{"formula": "wurtzite AlN", "sg": "P63mc", "case": "Be on Al's site next to Si on Al's site, charge 0, C1 symmetry, atom: the defect's Be, with 4 N as neighbours", "xc": "r²SCAN", "Einstein wavenumber ν̃_E in the stiffest direction with the remaining atoms held fixed [1/cm]": 570, "Einstein-oscillator wavenumber ν̃_E for one atom vibrating along its second-stiffest axis in an otherwise rigid lattice [1/cm]": 561, "Einstein wavenumber along the softest principal axis (all other atoms fixed) [1/cm]": 451}
{"formula": "alpha-aluminium oxide", "case": "substitutional N on the O site adjacent to substitutional N on the O site (N_O–N_O), charge +1, C1 symmetry, atom: the other of the defect's two N, with 1 N and 3 Al as neighbours", "xc": "r²SCAN", "Einstein wavenumber ν̃_E in the stiffest direction with the remaining atoms held fixed [1/cm]": 767, "Einstein-oscillator wavenumber ν̃_E for one atom vibrating along its second-stiffest axis in an otherwise rigid lattice [1/cm]": 636, "Einstein wavenumber along the softest principal axis (all other atoms fixed) [1/cm]": 491}
{"formula": "diamond-cubic germanium", "case": "F interstitial defect adjacent to a lattice vacancy (F_i–Vac_Ge), at the measured lattice, charge -1, C1 but nearly Cs symmetry, atom: the defect's F, with 1 Ge as neighbours", "xc": "r²SCAN", "remark": "the ground state's spin is unsure; a nearby empty level may soften the modes too much; another spin is lower in r2SCAN", "Einstein wavenumber ν̃_E in the stiffest direction with the remaining atoms held fixed [1/cm]": 518, "Einstein-oscillator wavenumber ν̃_E for one atom vibrating along its second-stiffest axis in an otherwise rigid lattice [1/cm]": 112, "Einstein wavenumber along the softest principal axis (all other atoms fixed) [1/cm]": 103}
{"formula": "wurtzite GaN", "sg": "P63mc", "case": "B on Ga's site next to interstitial N, charge -1, Cs symmetry, atom: the defect's B, with 4 N as neighbours", "xc": "r²SCAN", "Einstein wavenumber ν̃_E in the stiffest direction with the remaining atoms held fixed [1/cm]": 941, "Einstein-oscillator wavenumber ν̃_E for one atom vibrating along its second-stiffest axis in an otherwise rigid lattice [1/cm]": 633, "Einstein wavenumber along the softest principal axis (all other atoms fixed) [1/cm]": 526}
{"formula": "ZB indium(III) phosphide", "case": "P antisite on the In site (P_In), charge +1, Td symmetry, atom: the defect's P, with 4 P as neighbours", "xc": "r²SCAN", "remark": "the structure changed as it relaxed; the cell may be too small", "Einstein wavenumber ν̃_E in the stiffest direction with the remaining atoms held fixed [1/cm]": 265, "Einstein-oscillator wavenumber ν̃_E for one atom vibrating along its second-stiffest axis in an otherwise rigid lattice [1/cm]": 264, "Einstein wavenumber along the softest principal axis (all other atoms fixed) [1/cm]": 263}
{"formula": "zinc-blende gallium(III) arsenide", "case": "substitutional Cl on the As site (Cl_As), charge 0, C2v symmetry, atom: the defect's Cl, with 4 Ga as neighbours", "xc": "RPBE at r2SCAN's lattice", "highest local vibrational mode (LVM) frequency with only this atom allowed to move (64-site supercell, single-k-point sampling) [1/cm]": 209}
{"formula": "rutile germanium oxide", "case": "O vacancy defect adjacent to substitutional N on the O site (Vac_O–N_O), charge +4, C1 but nearly Cs symmetry, atom: the defect's N, with 1 O and 2 Ge as neighbours", "xc": "r²SCAN", "Einstein wavenumber ν̃_E in the stiffest direction with the remaining atoms held fixed [1/cm]": 956, "Einstein-oscillator wavenumber ν̃_E for one atom vibrating along its second-stiffest axis in an otherwise rigid lattice [1/cm]": 898, "Einstein wavenumber along the softest principal axis (all other atoms fixed) [1/cm]": 216}
{"formula": "cubic boron arsenide", "sg": "F-43m", "case": "substitutional C on the As site adjacent to an As antisite on the B site (C_As–As_B), charge -1, C3v symmetry, atom: the defect's C, with 3 B and 1 As as neighbours", "xc": "r²SCAN", "remark": "the cell may be too small; may depend on the cell's size and k-points", "Einstein wavenumber ν̃_E in the stiffest direction with the remaining atoms held fixed [1/cm]": 704, "Einstein-oscillator wavenumber ν̃_E for one atom vibrating along its second-stiffest axis in an otherwise rigid lattice [1/cm]": 704, "Einstein wavenumber along the softest principal axis (all other atoms fixed) [1/cm]": 439}